Calculated properties

Compound & Space group & Theory & Remark & B/G & P-wave velocity V$_{P}$ [km/s] & Transverse sound velocity [km/s] & Average sound velocity [km/s] & Debye characteristic temperature [K] & Minimum lattice thermal conductivity [W/m-K] \\
\hline
BaPdAuIn & #160 & DFT-r2SCAN & metallic, and in good metals electrons carry most of the heat & 2.51 & 3.09 & 1.58 & 1.77 & 176 & 0.39 \\